Calculations on CsScGeBr6 (P312) with r²SCAN yield an a-axis length of 7.073 angstrom, a lattice parameter c of 8.183 angstrom, a theoretical density of 3.418 g/cm³, a mean nearest-neighbour (NN) spacing of 2.785 angstrom, a smallest first-neighbour distance of bromine of 2.661 angstrom and a largest Br–ligand distance in the first coordination shell of 2.798 angstrom.